Simulation summary

SrV2O2F8 in C2/m, electrons
functional: r²SCAN+SOC
remark: The electrons are so heavy that they may hop rather than move in bands, which the calculation assumes
Seebeck coefficient at 600 K and a carrier concentration of 1e+18 cm⁻³: -839 μV/K
Seebeck coefficient at 600 K and a carrier concentration of 1e+19 cm⁻³: -640 μV/K
Seebeck coefficient at 600 K and a carrier concentration of 1e+20 cm⁻³: -442 μV/K
Seebeck coefficient at 600 K and a carrier concentration of 1e+21 cm⁻³: -242 μV/K

MoTeSe in #160, evaluated at temperature T = 300 K
functional: r²SCAN+rVV10
Λ_median of heat-carrying phonons: 110 nm
κ-weighted median phonon speed: 2.5 km/s
median τ of heat-carrying phonons: 32 ps

CuInGeSe₄ in #82
functional: r²SCAN+rVV10
cV(298 K): 0.292 kJ/(kg K)

LaBiF₆ in #38
functional: DFT (r2SCAN)
average electronic permittivity εel: 3.04

pyrite-type platinum diantimonide, holes
functional: r²SCAN+SOC
remark: The undoped crystal's own electrons and holes change the coefficient by 10 μV/K or more up to 10¹⁹ per cm³ at 300 K, up to 10²⁰ at 600 K and up to 10²⁰ at 900 K, and the second set's often at heavier doping and lower temperature too. Those values hang on the gap, and on giving electrons and holes the same relaxation time. HSE06 gives these bands a gap of 0.11 eV
Seebeck coefficient at 900 K and a carrier concentration of 1e+18 cm⁻³: 46 μV/K
Seebeck coefficient at 900 K and a carrier concentration of 1e+19 cm⁻³: 52 μV/K
Seebeck coefficient at 900 K and a carrier concentration of 1e+20 cm⁻³: 106 μV/K
Seebeck coefficient at 900 K and a carrier concentration of 1e+21 cm⁻³: 108 μV/K

CoSnF₆ in #148
functional: r²SCAN+U
mean force-constant self-term for Co: 204 N/m
mean force-constant self-term for Sn: 559 N/m
mean force-constant self-term for F: 138 N/m

MgHg₂S₃ in #44, evaluated at temperature T = 300 K
functional: r²SCAN+rVV10
a-axis lattice thermal conductivity of a single 100 nm grain: 1.5 W m-1 K-1
phonon thermal conductivity in the b direction inside one 100 nm grain: 0.41 W m-1 K-1
phonon thermal conductivity in the c direction inside one 100 nm grain: 0.51 W m-1 K-1

Y₂MgGe₂ in #127, electrons
functional: HSE06+SOC
Seebeck coefficient at 900 K and a carrier concentration of 1e+18 cm⁻³: 5 μV/K
Seebeck coefficient at 900 K and a carrier concentration of 1e+19 cm⁻³: 5 μV/K
Seebeck coefficient at 900 K and a carrier concentration of 1e+20 cm⁻³: 5 μV/K
Seebeck coefficient at 900 K and a carrier concentration of 1e+21 cm⁻³: 6 μV/K

Cu₂MnIn in #225
functional: DFT (r2SCAN)
net spin moment: 1.00 μB per atom
experiment: saturation moment per atom = 1 μB

RbSc₅Te₈ in #12
functional: HSE06+SOC
ratio of electrical conductivity to relaxation time along the highest-conductivity axis at 600 K without doping: 0.0094 ×10¹⁸ per Ω m s
ratio of electrical conductivity to relaxation time along the highest-conductivity axis at 900 K without doping: 0.17 ×10¹⁸ per Ω m s
second-largest principal value of intrinsic σ/τ at 600 K: 0.0054 ×10¹⁸ per Ω m s
second-largest principal value of intrinsic σ/τ at 900 K: 0.10 ×10¹⁸ per Ω m s
undoped σ/τ along the least conducting axis at 600 K: 0.0022 ×10¹⁸ per Ω m s
undoped σ/τ along the least conducting axis at 900 K: 0.040 ×10¹⁸ per Ω m s

SrTaSbO₆ in #163, holes
functional: r²SCAN+SOC
remark: The holes are so heavy that they may hop rather than move in bands, which the calculation assumes
(S²σ/τ)_max at room temperature: 11 ×10¹⁰ W/(m K² s)
(S²σ/τ)_max at T = 600 K: 14 ×10¹⁰ W/(m K² s)
(S²σ/τ)_max at T = 900 K: 14 ×10¹⁰ W/(m K² s)

Ag2HgSiS4 in I-42m
functional: DFT (r2SCAN)
u_rms,∥c(S, 298 K): 0.131 angstrom
rms thermal displacement of S atoms normal to the c axis at 298 K: 0.133 angstrom

NaLa(SO₄)₂ (sodium lanthanum sulfate) in #2, holes
functional: HSE06+SOC
remark: The holes are so heavy that they may hop rather than move in bands, which the calculation assumes
(S²σ/τ)_max at room temperature: 8.0 ×10¹⁰ W/(m K² s)
(S²σ/τ)_max at T = 600 K: 8.9 ×10¹⁰ W/(m K² s)
(S²σ/τ)_max at T = 900 K: 8.7 ×10¹⁰ W/(m K² s)

Zn₂GeTe₄ in #121, holes
functional: r²SCAN+SOC
remark: The undoped crystal's own electrons and holes change the coefficient by 10 μV/K or more up to 10¹⁸ per cm³ at 600 K and up to 10¹⁹ at 900 K, and the second set's often at heavier doping and lower temperature too. Those values hang on the gap, and on giving electrons and holes the same relaxation time. r2SCAN usually makes a gap too narrow. HSE06 gives these bands a gap of 0.88 eV
Seebeck coefficient at 600 K and a carrier concentration of 1e+18 cm⁻³: 462 μV/K
Seebeck coefficient at 600 K and a carrier concentration of 1e+19 cm⁻³: 382 μV/K
Seebeck coefficient at 600 K and a carrier concentration of 1e+20 cm⁻³: 197 μV/K
Seebeck coefficient at 600 K and a carrier concentration of 1e+21 cm⁻³: 68 μV/K

BiAsN in #8
functional: r²SCAN+rVV10 and r²SCAN
elastic modulus c11: 58.0 GPa
elastic modulus c12: 18.3 GPa
elastic modulus c13: 4.0 GPa
elastic modulus c22: 57.5 GPa
elastic modulus c23: 5.7 GPa
elastic modulus c33: 9.9 GPa

PrSn₂ in #65
functional: DFT (r2SCAN)
ħΩ_p: 4.4 eV
root-mean-square Fermi velocity: 0.73 ×10⁶ m/s
electronic density of states N(EF) for both spin directions: 0.40 per eV per atom
dimensionless electron–phonon coupling (EPC) strength λ: 0.47
electron–phonon transport coupling constant λtr: 0.49
phonon energy ħω where cumulative λtr(ω) reaches λtr/2: 9.4 meV